Calculated properties

Task: estimate the HSE06 on r2SCAN geometries result for an In atom (neighbours O at 2.08, 2.09, 2.11, 2.17 and 2.28 Å; H at 2.02 Å; nearest metal Ga at 2.99 Å; 2.02 Å from the defect) at an O vacancy holding two H (charge +1; as two H on metals; the missing O was bonded to 3 In and 1 Zn; nearest metals Zn at 1.7 Å, In at 2.3 Å, In at 2.3 Å, In at 2.5 Å and Zn at 3.0 Å) in amorphous InGaZnO4 (remark: a learned potential made the glass; the structure isn't a minimum in HSE06; this form is never the stable one in HSE06).
Answer: s-projected atomic spin population (PAW sphere) -0.005 electrons, l = 1 projected spin population in the atom's PAW augmentation sphere 0.004 electrons and l = 2 spin population in the atom's PAW augmentation sphere 0.011 electrons

Task: estimate the HSE06 on r2SCAN geometries result for a Zn atom (neighbours O at 1.89, 1.93 and 1.94 Å; nearest metal Zn at 2.92 Å; 1.82 Å from the defect) at an O vacancy (charge +1; the missing O was bonded to 1 In, 1 Ga and 2 Zn; nearest metals Zn at 1.8 Å, In at 2.0 Å, Zn at 2.3 Å, Ga at 2.5 Å and Zn at 3.2 Å) in non-crystalline In–Ga–Zn oxide with [In]:[Ga]:[Zn] = 1:1:2 (remark: a learned potential made the glass; it may ionize in a larger cell; this form is never the stable one in HSE06).
Answer: s-projected atomic spin population (PAW sphere) 0.034 electrons, l = 1 projected spin population in the atom's PAW augmentation sphere 0.033 electrons and l = 2 spin population in the atom's PAW augmentation sphere 0.009 electrons